Computed values

formula	symmetry	case	method	remark	result
trigonal Sn5Zn3S7Se	P3m1	constrained to the Cd5Zn3S7Se lattice	LDA	-	computed E_gap 0.0 eV
Mg3Cd	Pm-3m	-	PBE+U	-	bulk elastic modulus 39 GPa
monoclinic silica	C2	under uniaxial strain of -2% in the [010] direction	PBEsol	doubtful	hole effective mass (harmonic mean over directions) 4.574 m₀
trigonal ZrSi7C8	P3m1	constrained to the GeSi7C8 lattice	GFN1-xTB (tight binding)	-	hole effective mass (harmonic mean over directions) 1.332 m₀
hexagonal ordered Sn0.5Si0.5O2	P63	-	PBEsol	doubtful: it includes the strain energy of another functional's geometry	formation energy -2.0 eV/atom
monoclinic sodium hydroxide	-	under uniaxial strain of -3% in the [100] direction	PBE	without LO-TO splitting	highest optical phonon frequency at Γ 3720 cm^-1
orthorhombic dicalcium silicide	Pnma	under uniaxial strain of -1% in the [010] direction	PBEsol	without LO-TO splitting	highest optical phonon frequency at Γ 265 cm^-1
tetragonal Pb3Zr2O7	I4/mmm	-	PBEsol	-	ρ 8.481 g/cm^3; average nearest-neighbor distance 2.189 Å; a-axis lattice constant 4.140 Å; c 20.93 Å; mean first-shell distance ⟨R⟩ for the Pb site 2.855 Å